MACE-MPA-0 (machine-learned potential) gives RuMn4Ta (F-43m) (ε_biax = -1% in the (111) plane) an E_strain of 2.535 meV per atom and a ⟨σ∥⟩ (tension positive) of -3.407 GPa.
HSE06 hybrid DFT gives HfRhNiCu (Pmmm) (+1.6% biaxial strain in the (001) plane, other dimensions held) (remark: without LO-TO splitting) a highest Γ-point phonon frequency of 226 cm⁻¹.
mBEEF gives TiWIr6 (P4/mmm) an average volume per atom of 13.9 Å³/atom.
r2SCAN meta-GGA predicts that AgBaSeF (P4/nmm) (+2% [100] uniaxial strain) has a lowest Γ-point phonon frequency excluding acoustic modes (imaginary reported as negative) of 46.21 cm⁻¹.
DFT (PBEsol) gives Al2Au2SeS3 (C2) (at the lattice parameters of Ag2Al2SeS3) (remark: without LO-TO splitting) a highest Γ-point phonon frequency of 410 cm⁻¹.
SevenNet-0+D3(BJ) (machine-learned potential) gives Ga3AlCO4 (Cc) an average volume per atom of 13.6 Å³/atom.
DFT (PBEsol) gives PbSrF6 (Fm-3m) a low-frequency dielectric constant of 5.2.
HSE06 hybrid DFT gives W2Mo2GeSi7 (P4mm) an average volume per atom of 13.5 Å³/atom.
PET-MAD-S 1.6 (machine-learned potential) gives ZnAgMg (P-6m2) a formation energy from the elements of -0.15 eV/atom.
PBEsol+D3(BJ) gives PbCd5Te3S3 (P1) an average volume per atom of 29.5 Å³/atom.
HSEsol+SOC predicts that Ni2PtSi2 (P4/mbm) has a DOS near EF (about ±0.2 eV) of 0.098 states/eV per atom.
DFT (PBEsol) gives Mo6CuAg (Pm-3) a formation energy from the elements of 0.26 eV/atom.
HSE06 hybrid DFT gives SnTi2Ca2SiO10 (C2) a calculated band gap of 4.35 eV.
DFT (PBEsol) predicts that Tl4Hg3CdCl4 (I-42m) has an average volume per atom of 28.0 Å³/atom.
DFT-LDA predicts that Mo3WS8 (P-6m2) has an electron band mass of 0.54 m₀.
HSE06 hybrid DFT predicts that Sc2Ni3Pt (R-3m) has a bulk modulus of 163 GPa.